First-principles data

orthorhombic VMo2TiSi4 (Pmm2, #25) was studied in PET-MAD-S 1.6 (machine-learned potential) (remark: without LO-TO splitting), where its maximum zone-center phonon frequency (no LO-TO splitting) equals 426 cm^-1.
monoclinic CsHF (C2/m, #12) was studied in PET-MAD-S 1.6 (machine-learned potential) (remark: without LO-TO splitting), where its maximum zone-center phonon frequency (no LO-TO splitting) equals 4230 cm^-1.
Within HISS, delta-Pd2Al3 (P-3m1) (remark: without LO-TO splitting) is found to have a maximum zone-center phonon frequency (no LO-TO splitting) of 337 cm^-1.
Within PBEsol, orthorhombic TiIn2O5 (Cmcm, #63) (remark: without LO-TO splitting) is found to have a maximum zone-center phonon frequency (no LO-TO splitting) of 769 cm^-1.
KAg2Cl3 (Immm) was studied in PBEsol (remark: without LO-TO splitting), where its maximum zone-center phonon frequency (no LO-TO splitting) equals 237 cm^-1.
Within r²SCAN, orthorhombic Au4ScHfMg2Sr2 (C222, #21) (remark: without LO-TO splitting) is found to have a maximum zone-center phonon frequency (no LO-TO splitting) of 277 cm^-1.
Within PBEsol, CuYTe2 (R3m) (remark: without LO-TO splitting) is found to have a maximum zone-center phonon frequency (no LO-TO splitting) of 222 cm^-1.
BeNaAgSiSe4 (I-4) (-2.4% uniaxial strain along [110], other dimensions held) was studied in PBEsol (remark: without LO-TO splitting), where its maximum zone-center phonon frequency (no LO-TO splitting) equals 520 cm^-1.
Within HSE06, tetragonal InGe (P4/mmm, #123) (remark: without LO-TO splitting) is found to have a maximum zone-center phonon frequency (no LO-TO splitting) of 127 cm^-1.
Within HISS, Ti2CoAl3 (P4/mmm) (remark: without LO-TO splitting) is found to have a maximum zone-center phonon frequency (no LO-TO splitting) of 395 cm^-1.
Within HSE06+D3, rhombohedral PbBrI (R-3m, #166) (at 2 GPa) (remark: without LO-TO splitting) is found to have a maximum zone-center phonon frequency (no LO-TO splitting) of 145 cm^-1.
Within PET-OMat-S (machine-learned potential), Pb4Ge2SeTe5 (P3m1) (remark: without LO-TO splitting) is found to have a maximum zone-center phonon frequency (no LO-TO splitting) of 157 cm^-1.
MoSi2-type PdTi2 (I4/mmm, #139) (-4.5% biaxial strain in the (100) plane, other dimensions held) was studied in PBEsol (remark: without LO-TO splitting), where its maximum zone-center phonon frequency (no LO-TO splitting) equals 353 cm^-1.
InB3As4 (R3m) (at 10 GPa) was studied in PET-MAD-S 1.6 (machine-learned potential) (remark: without LO-TO splitting), where its maximum zone-center phonon frequency (no LO-TO splitting) equals 742 cm^-1.
Within r²SCAN, orthorhombic HgAg2GeSe2Te2 (Fmm2, #42) (+1.5% uniaxial strain along [100]) (remark: without LO-TO splitting) is found to have a maximum zone-center phonon frequency (no LO-TO splitting) of 239 cm^-1.
Within HSE06, triclinic Sc2MnS2Se2 (P1, #1) (remark: without LO-TO splitting) is found to have a maximum zone-center phonon frequency (no LO-TO splitting) of 342 cm^-1.